First-principles data

1. manganese iron beryllium silicide MnFeBeSi (I-4m2, tetragonal): DFT (r2SCAN) cell volume per atom 10.2 Å^3/atom